{"compound": "Al at the coincidence interface of Cu(111) with Ti-terminated TiN(111)", "system": "one solute atom per 0.66 nm², matched at 4:3 surface cells, rotated by 30°, TiN strained by -2.4% and -2.4%", "method": "RPBE", "remark": "not checked against measurements; an idealized interface, with no sites tried inside the TiN", "segregation energy at the preferred site with respect to the substitutional position in bulk Cu (negative = exothermic) [eV]": -0.15}
{"compound": "Co at the Σ17(410)[001] STGB in fcc Cu", "system": "solute replacing Cu at 3.2 Å from the GB plane, coverage of 1 atom per 0.79 nm²", "method": "r²SCAN", "remark": "this method missed its lab check", "segregation energy ΔE_seg from a bulk Cu substitutional site (negative if bound) [eV]": 0.00}
{"compound": "Ru at the Cu/α-Al2O3 coincidence phase boundary, (111) plane of Cu against the Al-terminated (0001) plane of α-Al2O3", "system": "substitutional at the most loosely packed Cu site, 0.72 nm² per solute, 13:4 supercell matching, rotation 13.9°, in-plane strain in Al2O3 of -4.2% and -4.2%", "method": "r²SCAN", "remark": "not checked against measurements; an idealized interface, with no sites tried inside the Al2O3; the cell's two interfaces act on each other across the thin layer", "segregation energy ΔE_seg from a bulk Cu substitutional site (negative if bound) [eV]": 0.02}
{"compound": "tin segregated at the Cu(111)∥N-terminated wz-AlN(000-1) coincidence interface", "system": "one solute atom per 0.72 nm², with AlN strained -2.2% and -2.2% to fit a 13:9 surface-cell match at 13.9° rotation", "method": "RPBE", "remark": "not checked against measurements; an idealized interface, with no sites tried inside the AlN", "segregation energy at the preferred site with respect to the substitutional position in bulk Cu (negative = exothermic) [eV]": -0.67}
{"compound": "Ru at the coincidence interface of Cu(111) with β-Si3N4(0001)", "system": "substituting on the most compressed Cu site, one solute atom per 0.50 nm², matched at 9:1 surface cells, rotated by 0°, Si3N4 strained by -0.3% and -0.3%", "method": "r²SCAN", "remark": "not checked against measurements; an idealized interface, with no sites tried inside the Si3N4", "segregation energy ΔE_seg from a bulk Cu substitutional site (negative if bound) [eV]": -0.01}
{"compound": "S at the coincidence interface of Cu(111) with bcc Ta(110)", "system": "one solute atom per 0.78 nm², matched at 14:10 surface cells, rotated by 10.2°, Ta strained by 3.1% and -2.7%", "method": "PBEsol", "remark": "not checked against measurements; an idealized interface, with no sites tried inside the Ta", "segregation energy at the preferred site with respect to the substitutional position in bulk Cu (negative = exothermic) [eV]": -1.49}
{"compound": "Cl at the metal/ceramic-type coincidence boundary joining Cu(111) to the Si-terminated (111) face of 3C-SiC", "system": "Cu-site substitutional solute 1.2 Å off the interface plane, 1 solute per 0.72 nm², 13:9 surface-cell ratio, 13.9° in-plane rotation, SiC under -1.4% and -1.4% strain", "method": "r²SCAN", "remark": "not checked against measurements; an idealized interface, with no sites tried inside the SiC", "segregation energy ΔE_seg from a bulk Cu substitutional site (negative if bound) [eV]": -1.56}
{"compound": "Ag at the Ta-terminated Cu(111)/B1-TaN(111) coincidence interface", "system": "solute occupying the most compressed Cu site, one per 0.72 nm², surface cells matched 13:9, rotated by 13.9°, TaN strained -2.3% and -2.3%", "method": "r²SCAN", "remark": "not checked against measurements; an idealized interface, with no sites tried inside the TaN; the partner has distorted", "segregation energy ΔE_seg from a bulk Cu substitutional site (negative if bound) [eV]": 0.54}
{"compound": "Au at the Cu(111)/Ru(0001) coincidence interface", "system": "in place of copper at 1.1 Å from the interface, solute coverage of one atom per 0.72 nm², 13 surface cells matched to 12, twisted by 16.1°, ruthenium under -2.7% and -2.7% strain", "method": "r²SCAN", "remark": "not checked against measurements; an idealized interface, with no sites tried inside the Ru", "segregation energy ΔE_seg from a bulk Cu substitutional site (negative if bound) [eV]": 0.06}
{"compound": "Cl at the coincidence interface of Cu(111) with O-terminated α-quartz SiO2(0001)", "system": "substituting on the most compressed Cu site, one solute atom per 0.66 nm², matched at 4:1 surface cells, rotated by 0°, SiO2 strained by 2.8% and 2.8%", "method": "r²SCAN", "remark": "not checked against measurements; an idealized interface, with no sites tried inside the SiO2", "segregation energy ΔE_seg from a bulk Cu substitutional site (negative if bound) [eV]": 0.18}